DFT results

Within r2SCAN meta-GGA, NbNi2Zn in Pmmn is found to have a crystal density of 8.87 g/cm3, an energy above the lowest-energy combination of other phases of 35 meV per atom, a cohesive energy (E_coh) of 4.53 eV per atom and a density of states at the Fermi energy of 0.55 per eV per atom.

Within r2SCAN meta-GGA, Cu3GaTe2I2 in P-4m2 is found to have a crystal density of 5.83 g/cm3, an energy above the lowest-energy combination of other phases of 30 meV per atom and a cohesive energy (E_coh) of 2.96 eV per atom.

MgBe2Te3 in Cc was studied in r2SCAN+rVV10, where its crystal density equals 4.57 g/cm3, its energy above the lowest-energy combination of other phases equals 45 meV per atom and its cohesive energy (E_coh) equals 3.46 eV per atom.

Within r2SCAN+rVV10, Zn2(BF4)As in C2 is found to have a crystal density of 3.77 g/cm3, an energy above the lowest-energy combination of other phases of 11 meV per atom and a cohesive energy (E_coh) of 4.11 eV per atom.

Within r2SCAN meta-GGA, Gd2Ta2O5N2 in I4122 is found to have a crystal density of 9.17 g/cm3, an energy above the lowest-energy combination of other phases of 23 meV per atom and a cohesive energy (E_coh) of 7.25 eV per atom.

Within r2SCAN+U, SrMn(CO3)2 in P-31c is found to have a crystal density of 3.58 g/cm3 and an energy above the lowest-energy combination of other phases of 21 meV per atom.

Within r2SCAN meta-GGA, Pa3Ge2 in P4/mbm is found to have a crystal density of 12.21 g/cm3, an energy above the lowest-energy combination of other phases of 56 meV per atom, a cohesive energy (E_coh) of 5.83 eV per atom and a density of states at the Fermi energy of 1.80 per eV per atom.

Lu3GaSe2 in I4/mmm was studied in r2SCAN meta-GGA, where its crystal density equals 8.98 g/cm3, its energy above the lowest-energy combination of other phases equals 45 meV per atom, its cohesive energy (E_coh) equals 4.92 eV per atom and its density of states at the Fermi energy equals 0.34 per eV per atom.